Formula  System  Theory  Remark  Core-level O 1s binding-energy shift (relative to the same atom without the defect) [eV]
HfO<sub>2</sub> on (001) germanium  O atom (bonded to 2 Hf at 1.94 to 1.98 Å with an angle of 165°; 3.3 Å from the defect's centre; 2.3 Å into the amorphous HfO2 from the interface) at a Ge dangling bond (backed by two Ge and one O) with added F (charge 0; 0.2 Å into the amorphous HfO2 from the interface) in a stack  r2SCAN ΔSCF on HSE06 geometries  atoms' shifts narrowly missed their lab check; one small model of the interface  -0.20